When Sc<sub>6</sub>TeO<sub>12</sub> (#148) is calculated with r2SCAN, the median ħω of optical transitions is 8.601 eV.

We ran TASK on MgTe (#136) (-1% uniaxial strain parallel to [100]) and found that its median ħω of optical transitions is 7.209 eV.

We ran mTASK on tetragonal BiOBr (#129) (-4.5% isotropic strain within the (001) plane) and found that its median ħω of optical transitions is 7.536 eV.

We ran r2SCAN+rVV10 on AlLaBi<sub>2</sub>O<sub>6</sub> (#146) and found that its median ħω of optical transitions is 6.567 eV.

When O (#63) is calculated with HSE06+BSE, the median ħω of optical transitions is 0.706 eV.

When orthorhombic GeS (Pnma) (+5.4% shear strain between [010] and [001]) is calculated with LDA (remark: doubtful: it relaxed to a cell whose proportions differ from the given one's by over 8%), the median ħω of optical transitions is 3.140 eV, the energy difference ΔE with respect to the unstrained lattice is 10.38 meV/atom and the shear stress τ is 3.228 GPa.

We ran r2SCAN on LuYN<sub>2</sub> (#164) (12 GPa) and found that its median ħω of optical transitions is 3.415 eV.

When YbI<sub>2</sub> (#58) (under +3.6% shear between [001] and [100]) is calculated with PBEsol, the median ħω of optical transitions is 6.495 eV, the energy difference ΔE with respect to the unstrained lattice is 1.164 meV/atom and the shear stress τ is 0.266 GPa.

We ran BEEF-vdW on Ba2GeO4 (I4/mmm) and found that its median ħω of optical transitions is 8.105 eV.

When chalcopyrite CdGeP<sub>2</sub> (#122) (+0.8% isotropic strain within the (110) plane) is calculated with LDA, the median ħω of optical transitions is 3.351 eV.

When Ga<sub>3</sub>Y<sub>5</sub>N<sub>8</sub> (#21) (constrained to the Sc<sub>5</sub>Ga<sub>3</sub>N<sub>8</sub> lattice) is calculated with TASK, the median ħω of optical transitions is 7.964 eV.

We ran r2SCAN on Zn<sub>2</sub>AgCu<sub>3</sub>Si<sub>2</sub>Te<sub>8</sub> (#5) (+1% isotropic strain within the (010) plane) and found that its median ħω of optical transitions is 3.658 eV, its energy difference ΔE with respect to the unstrained lattice is 1.117 meV/atom and its mean in-plane normal stress in the tension-positive convention is 0.664 GPa.

When PdK<sub>2</sub>F<sub>3</sub>Cl (#38) is calculated with r2SCAN, the median ħω of optical transitions is 9.698 eV.

When N (#20) (2 GPa) is calculated with rev-vdW-DF2, the median ħω of optical transitions is 10.45 eV.

When SrW2S6 (C2/m) is calculated with PBEsol, the median ħω of optical transitions is 2.483 eV.

When InCuCa<sub>2</sub>O<sub>3</sub>S (#129) (constrained to the Sr<sub>2</sub>CuInO<sub>3</sub>S lattice) is calculated with r2SCAN, the median ħω of optical transitions is 6.185 eV.

We ran HSE12s on LiBi2NbO6 (R3) (R3 order with 40% unlike pairs) (remark: doubtful: a label or description may not fit the structure that was computed) and found that its median ħω of optical transitions is 6.910 eV.

We ran HSE06 on AgInTe2 (Pna21) and found that its median ħω of optical transitions is 4.433 eV.

We ran r2SCAN on ZnMg<sub>4</sub>Se<sub>5</sub> (#166) and found that its median ħω of optical transitions is 5.977 eV.

We ran r2SCAN+rVV10 on Ge<sub>3</sub>Cl<sub>2</sub>Br<sub>4</sub> (#164) and found that its median ħω of optical transitions is 5.439 eV.

When Pb4GeS5 (I4) (-1.6% biaxial strain in the (001) plane) is calculated with PBEsol, the median ħω of optical transitions is 2.464 eV, the energy difference ΔE with respect to the unstrained lattice is 6.758 meV/atom and the mean in-plane normal stress in the tension-positive convention is -2.707 GPa.

When ZrHfGe<sub>2</sub>O<sub>8</sub> (#111) is calculated with r2SCAN, the median ħω of optical transitions is 8.627 eV.

We ran r2SCAN on PbLaAgSe3 (P21/m) (on the lattice of BaLaAgSe3) and found that its median ħω of optical transitions is 3.948 eV.

When CO<sub>2</sub> (#136) is calculated with PBEsol+D3(BJ), the median ħω of optical transitions is 9.147 eV.

When CaTiO3 (P4/mbm) is calculated with mBJ, the median ħω of optical transitions is 6.849 eV.

We ran G0W0+BSE on Li2BaSiO4 (I-42m) and found that its median ħω of optical transitions is 10.75 eV.

When MgCdSe<sub>2</sub> (#59) is calculated with r2SCAN+rVV10, the median ħω of optical transitions is 4.755 eV.

When InCuBa<sub>2</sub>O<sub>3</sub>S (#129) (under +3% shear between [110] and [001]) is calculated with PBEsol, the median ħω of optical transitions is 5.867 eV and the shear stress τ is 1.327 GPa.

When chalcopyrite GaCuSe<sub>2</sub> (-1.6% isotropic strain within the (110) plane) is calculated with PBEsol, the median ħω of optical transitions is 3.259 eV, the energy difference ΔE with respect to the unstrained lattice is 4.637 meV/atom and the mean in-plane normal stress in the tension-positive convention is -2.110 GPa.

When Ta<sub>2</sub>O<sub>5</sub> (#12) (12 GPa) is calculated with HSE06+BSE, the median ħω of optical transitions is 7.224 eV.

When B3 MgSe is calculated with mTASK, the median ħω of optical transitions is 9.374 eV.

When MgRb<sub>2</sub>IBr<sub>3</sub> (#71) (1.5 GPa) is calculated with MGGAC, the median ħω of optical transitions is 9.781 eV.